DFT results

## Mg3O4Zn (Amm2, no. 38)
PBE results
ρ: 3.291 g/cm³
average nearest-neighbor distance ⟨dNN⟩: 1.970 Å
lattice constant a: 3.295 Å
cell parameter along the b axis: 7.888 Å
c: 7.856 Å
mean separation ⟨d⟩ between zinc and its 4 closest neighbors: 2.012 Å